{"formula": "Al2SeS2", "sg": "Cc", "xc": "r2SCAN+rVV10", "E_form [eV atom⁻¹]": -1.16}
{"formula": "orthorhombic LiMnVO₄", "sg": "Cmcm", "xc": "r2SCAN+U", "E_form [eV atom⁻¹]": -2.38}
{"formula": "tetragonal Fe₃Pt₄Ag", "sg": "P4/mmm", "xc": "r²SCAN", "E_form [eV atom⁻¹]": -0.27}
{"formula": "antiperovskite Ba3SnO", "sg": "Pm-3m", "xc": "r2SCAN+rVV10", "E_form [eV atom⁻¹]": -1.67}